{"compound": "Na3B3O5(OH)2", "space_group": "Pnma", "method": "DFT (r2SCAN)", "shear modulus G [GPa]": 23.3, "elastic modulus [GPa]": 61.3, "ν": 0.32, "calculated density [g/cm3]": 2.38, "bulk modulus B [GPa]": 53.8, "universal anisotropy": 2.1}
{"compound": "V₃NiAl", "space_group": "No. 11", "method": "DFT (r2SCAN)", "shear modulus G [GPa]": 80.2, "elastic modulus [GPa]": 206, "ν": 0.29, "calculated density [g/cm3]": 6.08, "bulk modulus B [GPa]": 161, "universal anisotropy": 0.76}
{"compound": "Mg₃Au₂Ga₄", "space_group": "No. 12", "method": "DFT (r2SCAN)", "shear modulus G [GPa]": 21.0, "elastic modulus [GPa]": 57.5, "ν": 0.37, "calculated density [g/cm3]": 7.47, "bulk modulus B [GPa]": 67.7, "universal anisotropy": 2.2}
{"compound": "MgNbIrCu", "space_group": "No. 216", "method": "DFT (r2SCAN)", "shear modulus G [GPa]": 46.3, "elastic modulus [GPa]": 128, "ν": 0.38, "calculated density [g/cm3]": 10.2, "bulk modulus B [GPa]": 176, "universal anisotropy": 2.5}
{"compound": "FeNb₄Te₄", "space_group": "No. 55", "method": "r2SCAN+rVV10", "shear modulus G [GPa]": 19.2, "elastic modulus [GPa]": 47.3, "ν": 0.23, "calculated density [g/cm3]": 6.65, "bulk modulus B [GPa]": 22.2, "universal anisotropy": 3.7}
{"compound": "Sc₄Rh₂InGa", "space_group": "No. 166", "method": "DFT (r2SCAN)", "shear modulus G [GPa]": 35.0, "elastic modulus [GPa]": 94.9, "ν": 0.36, "calculated density [g/cm3]": 6.40, "bulk modulus B [GPa]": 111, "universal anisotropy": 0.31}
{"compound": "Ba₂PdAuBi₂", "space_group": "No. 187", "method": "r2SCAN+rVV10", "shear modulus G [GPa]": 22.1, "elastic modulus [GPa]": 57.7, "ν": 0.30, "calculated density [g/cm3]": 8.64, "bulk modulus B [GPa]": 45.7, "universal anisotropy": 0.46}
{"compound": "MgCuAuIn", "space_group": "No. 216", "method": "DFT (r2SCAN)", "shear modulus G [GPa]": 21.6, "elastic modulus [GPa]": 60.3, "ν": 0.40, "calculated density [g/cm3]": 9.64, "bulk modulus B [GPa]": 97.8, "universal anisotropy": 19}
{"compound": "Ca₂AlRuO₆", "space_group": "No. 12", "method": "DFT (r2SCAN)", "shear modulus G [GPa]": 88.2, "elastic modulus [GPa]": 229, "ν": 0.30, "calculated density [g/cm3]": 4.71, "bulk modulus B [GPa]": 191, "universal anisotropy": 0.40}
{"compound": "Pt₃B", "space_group": "No. 17", "method": "DFT (r2SCAN)", "shear modulus G [GPa]": 63.5, "elastic modulus [GPa]": 176, "ν": 0.38, "calculated density [g/cm3]": 18, "bulk modulus B [GPa]": 247, "universal anisotropy": 2.2}
{"compound": "CaB₄S₇", "space_group": "No. 31", "method": "DFT (r2SCAN)", "shear modulus G [GPa]": 48.2, "elastic modulus [GPa]": 114, "ν": 0.18, "calculated density [g/cm3]": 2.69, "bulk modulus B [GPa]": 59.2, "universal anisotropy": 0.20}
{"compound": "NdPdTl", "space_group": "No. 189", "method": "DFT (r2SCAN)", "shear modulus G [GPa]": 27.4, "elastic modulus [GPa]": 74.3, "ν": 0.36, "calculated density [g/cm3]": 10.7, "bulk modulus B [GPa]": 85.3, "universal anisotropy": 0.44}
{"compound": "Sn(SO₄)₂·2H₂O", "space_group": "No. 14", "method": "r2SCAN+rVV10", "shear modulus G [GPa]": 20.2, "elastic modulus [GPa]": 50.2, "ν": 0.24, "calculated density [g/cm3]": 3.23, "bulk modulus B [GPa]": 30.9, "universal anisotropy": 2.7}
{"compound": "La₂MgS₃", "space_group": "No. 164", "method": "DFT (r2SCAN)", "shear modulus G [GPa]": 39.4, "elastic modulus [GPa]": 101, "ν": 0.28, "calculated density [g/cm3]": 4.78, "bulk modulus B [GPa]": 77.5, "universal anisotropy": 0.39}
{"compound": "Zn₂MnSbO₆", "space_group": "No. 1", "method": "r2SCAN+U", "shear modulus G [GPa]": 76.9, "elastic modulus [GPa]": 202, "ν": 0.31, "calculated density [g/cm3]": 6.25, "bulk modulus B [GPa]": 170, "universal anisotropy": 0.35}
{"compound": "Hf₂BBi", "space_group": "No. 194", "method": "DFT (r2SCAN)", "shear modulus G [GPa]": 61.1, "elastic modulus [GPa]": 156, "ν": 0.28, "calculated density [g/cm3]": 12.5, "bulk modulus B [GPa]": 118, "universal anisotropy": 0.08}
{"compound": "Mn₂FeZn", "space_group": "No. 99", "method": "DFT (r2SCAN)", "shear modulus G [GPa]": 63.5, "elastic modulus [GPa]": 154, "ν": 0.21, "calculated density [g/cm3]": 7.06, "bulk modulus B [GPa]": 89.6, "universal anisotropy": 1.6}
{"compound": "BaSrRhZn", "space_group": "No. 160", "method": "r2SCAN+rVV10", "shear modulus G [GPa]": 8.3, "elastic modulus [GPa]": 22.4, "ν": 0.35, "calculated density [g/cm3]": 4.82, "bulk modulus B [GPa]": 21.5, "universal anisotropy": 3.3}
{"compound": "CaMg4Ir", "space_group": "Pmma", "method": "DFT (r2SCAN)", "shear modulus G [GPa]": 25.3, "elastic modulus [GPa]": 63.9, "ν": 0.26, "calculated density [g/cm3]": 3.95, "bulk modulus B [GPa]": 44.7, "universal anisotropy": 0.37}
{"compound": "Nb₄GeB₂P", "space_group": "No. 187", "method": "DFT (r2SCAN)", "shear modulus G [GPa]": 115, "elastic modulus [GPa]": 288, "ν": 0.26, "calculated density [g/cm3]": 7.09, "bulk modulus B [GPa]": 197, "universal anisotropy": 0.73}
{"compound": "VCrRhPt", "space_group": "I-4m2", "method": "DFT (r2SCAN)", "shear modulus G [GPa]": 114, "elastic modulus [GPa]": 286, "ν": 0.26, "calculated density [g/cm3]": 12, "bulk modulus B [GPa]": 199, "universal anisotropy": 0.88}
{"compound": "Y₂BiFeO₇", "space_group": "No. 74", "method": "r2SCAN+U", "shear modulus G [GPa]": 89.2, "elastic modulus [GPa]": 228, "ν": 0.28, "calculated density [g/cm3]": 6.55, "bulk modulus B [GPa]": 171, "universal anisotropy": 0.10}
{"compound": "V₄Co₅", "space_group": "No. 139", "method": "DFT (r2SCAN)", "shear modulus G [GPa]": 78.6, "elastic modulus [GPa]": 207, "ν": 0.32, "calculated density [g/cm3]": 7.92, "bulk modulus B [GPa]": 183, "universal anisotropy": 1.8}
{"compound": "Sr3Ti2MoO9", "space_group": "C2/m", "method": "r2SCAN+U", "shear modulus G [GPa]": 100, "elastic modulus [GPa]": 254, "ν": 0.27, "calculated density [g/cm3]": 5.39, "bulk modulus B [GPa]": 184, "universal anisotropy": 0.23}